(110) ScZrRu2 surface (space group No. 225)
functional: BEEF-vdW, on RPBE's structures
adsorption energy of CO by BEEF-vdW: -2.24 eV

β-InSe, carriers: electrons
functional: HSE06 with spin-orbit coupling where it matters, at 300 K
density-of-states mass of the electrons in HSE06: 0.13 mₑ

(110) Cs8Hg7NiH8F48 surface (space group No. 8), spin polarisation off
functional: r²SCAN
remark: perhaps lowered by a distortion
surface energy: 0.21 J/m²

Cu16Fe8SnSi7Se32 (space group C2)
functional: r²SCAN
shear modulus: 28 GPa
Young's modulus: 74 GPa

Cs2HfS3 (space group No. 63)
functional: HSE06
computed least direct gap: 2.98 eV
computed band gap with spin-orbit coupling: 2.98 eV

BaCu2In5 (space group No. 71)
functional: r²SCAN
magnetic moment: 0.00 μB per atom

Hf2AlB (space group P63/mmc)
functional: r²SCAN
formation energy: -0.41 eV per atom

(10-10) AuZn3 surface (space group No. 194), slab: large
functional: BEEF-vdW, on RPBE's structures
remark: relaxed again to a volume 8% larger than its try's
adsorption energy of Cl by BEEF-vdW: -0.73 eV
adsorption energy of OH by BEEF-vdW: -0.04 eV
adsorption energy of Cl less that of OH by BEEF-vdW: -0.69 eV